DFT results

We ran r²SCAN ΔSCF on r²SCAN+rVV10 geometries on a surface Ru atom (bonded to H and 12 Ru; 2.1 Å below the adsorbate-free surface's top heavy atom; one of 3 alike) beside intact adsorbed SiH2(NEt2)2 on Ru(0001)-(1×1)-H with H in all fcc hollows (coverage 0.63 per nm²) (remark: its lab check passed, but had no case like this; at best metastable, as a reacted form is lower) and found that its Ru 3d5/2 core-level binding energy relative to E_F (calibrated against one experimental peak) is 280.03 eV, its ΔBE(Ru 3d5/2) vs. the substrate peak is 0.04 eV, its initial-state term of ΔE_B(Ru 3d5/2) relative to the substrate line is 0.07 eV and its final-state relaxation term in BE(Ru 3d5/2) − BE(substrate Ru 3d5/2) is -0.03 eV.